DFT results

LaTeO (Cmce, no. 64), (001) biaxial strain, ε = +1% by PBEsol -> density of states within about 0.4 eV of the Fermi energy 0.228 states/eV per atom, energy difference ΔE with respect to the unstrained lattice 1.707 meV/atom, mean in-plane stress (negative in compression) 1.250 GPa
Fe2NiB3 (R32) by PBEsol (remark: without LO-TO splitting) -> top zone-centre optical mode 616 cm^-1
Mg2LaSi2 (P4/mmm) by HSE06 -> density of states within about 0.2 eV of the Fermi energy 0.244 states/eV per atom
Ba2Zn2In (C2/c, no. 15) by r2SCAN -> atomic volume 31.0 Å³/atom
FrK2AgAu2P2 (C2/m, no. 12) by PBEsol (remark: without LO-TO splitting) -> top zone-centre optical mode 328 cm^-1
TiMoGe (Pnma), +2% uniaxial strain along [010] by TASK -> density of states within about 0.4 eV of the Fermi energy 0.454 states/eV per atom
Zn5SeTe4 (I-4, no. 82) by PET-MAD-S 1.6 (machine-learned potential) -> elastic stiffness constant C44 33.57 GPa, ν_H 0.281, polycrystalline longitudinal elastic wave velocity v_l 3.842 km s⁻¹, transverse acoustic velocity v_T in polycrystalline form 2.120 km s⁻¹, Debye temperature from elastic constants 233.7 K
Ag2GeSSe2 (Cmc2_1, no. 36) by LDA (remark: doubtful: the gap is so narrow that the bands may be crossed or inverted) -> calculated E_g (direct) 0.318 eV
Ni5MgAs (P4/mmm, no. 123) by rMS-RPBEl -> density of states within about 0.2 eV of the Fermi energy 0.886 states/eV per atom
Cs5KAs2 (P-6m2) by PBEsol -> calculated bandgap energy 0.00 eV
NpCo2Si2 (I4/mmm) by optB86b-vdW+SOC (remark: not the ground state) -> calculated bandgap energy 0.00 eV
Nb4GaC2 (R-3m, no. 166), +1% axial strain in the [11-20] direction by HSE06 -> density of states within about 0.2 eV of the Fermi energy 0.345 states/eV per atom
Ga2In2Se3Te3 (P2/m, no. 10) by vdW-DF3-opt1 (remark: doubtful: it relaxed to a cell whose proportions differ from the given one's by over 8%) -> atomic volume 25.8 Å³/atom
Mn5Pt4Au (P4/mmm), spins alternating (110) planes by HSE06 -> magnetic moment 0.00 μB/atom
Ag5Al4 (I4/mmm, no. 139) by EAM (force field) -> frequency of the lowest Γ-point optical mode (negative values denote imaginary frequencies) 88.22 cm^-1
TiIr2Al (Fm-3m, no. 225) by r2SCAN+SOC -> density of states within about 0.2 eV of the Fermi energy 1.051 states/eV per atom
Au6Pt5 (Immm) by PBEsol -> calculated bandgap energy 0.00 eV
IrCoAl2 (P4/mmm, no. 123), (001) biaxial strain, ε_∥ = +3%, ε_⊥ = 0 by PBEsol -> magnetic moment 0.07 μB/atom
Co4Ni3Al (P2/m, no. 10) by MACE-MPA-0 (machine-learned potential) -> VRH shear modulus G 94.07 GPa, VRH-averaged elastic modulus E 242.2 GPa, ν_H 0.287, polycrystalline longitudinal elastic wave velocity v_l 6.217 km s⁻¹, transverse acoustic velocity v_T in polycrystalline form 3.397 km s⁻¹, Debye temperature from elastic constants 504.5 K
Rb2CsNbO4 (I-42m) by PBEsol -> atomic volume 24.5 Å³/atom
Sc5Ag4Zn (P4/mmm, no. 123) by PBEsol -> formation energy -0.32 eV/atom
BaLa2O4 (Cmcm, no. 63), uniaxial strain ∥ [100]: +1.5%, transverse dimensions constant by r2SCAN (remark: doubtful) -> hole conductivity effective mass (directional harmonic mean) 1.801 m₀
HfTi5C4 (P3m1, no. 156), P = 4 GPa by HSE06 -> calculated bandgap energy 0.00 eV
MgCd4Te5 (R3m, no. 160) by r2SCAN -> formation energy -0.66 eV/atom
Fe5Pt4Ni (P4/mmm, no. 123) by LDA -> magnetic moment 1.59 μB/atom
GaSH (P1, no. 1) by r2SCAN+D3(BJ) -> atomic volume 18.7 Å³/atom
KCl2 (Fm-3m, no. 225) by LDA -> calculated bandgap energy 0.00 eV
hcp elemental tin by LDA -> density of states within about 0.2 eV of the Fermi energy 0.509 states/eV per atom
TlSe-type InGaSe2 (I4/mcm, no. 140), P4/ncc symmetry prior to optimization by SCAN -> density of states within about 0.4 eV of the Fermi energy 0.138 states/eV per atom
V15Ta (Cmmm, no. 65) by PET-OMat-S (machine-learned potential) -> formation energy 0.02 eV/atom
InScZnO4 (R3m) by revTPSS -> hole conductivity effective mass (directional harmonic mean) 1.983 m₀
spinel zinc gallium oxide (Fd-3m, no. 227) by HSE06 -> lattice parameter a 8.351 Å, density 6.131 g/cm3, mean distance to the closest neighbouring atom 1.984 Å, minimum first-shell distance around Zn 1.981 Å, distance from Zn to its farthest first-shell neighbor 1.981 Å [measured: a = 8.323 Å (spinel), density 6.1544 g/cm³]